Na2Ca3B5O8(SO4)2(OH)2Cl in C2/c, #15 by r²SCAN -> occupation n_3p per Cl atom 5.7, occupied Cl 3p band centre relative to the VBM -0.89 eV, occupation n_2p per O atom 5.0, occupied O 2p band centre relative to the VBM -2.96 eV
Y5GeS4 in I4/m, #87 by r²SCAN -> occupation n_4d per Y atom 2.1, occupation n_4s per Ge atom 1.3, occupied Ge 4s band centre relative to EF -8.86 eV, occupation n_4p per Ge atom 3.2, occupied Ge 4p band centre relative to EF -2.28 eV, occupation n_3p per S atom 4.7
LiVO(PO4) in P-1 by r2SCAN+U -> occupation n_3d per V atom 2.9, occupied V 3d band centre relative to the VBM -3.44 eV, occupation n_3p per P atom 1.0, occupied P 3p band centre relative to the VBM -6.36 eV, occupation n_2p per O atom 5.0, occupied O 2p band centre relative to the VBM -3.96 eV
Sc4Rh3 in R-3m, #166 by r²SCAN -> occupation n_3d per Sc atom 1.8, occupied Sc 3d band centre relative to EF -2.10 eV, occupation n_4d per Rh atom 8.5, occupied Rh 4d band centre relative to EF -2.71 eV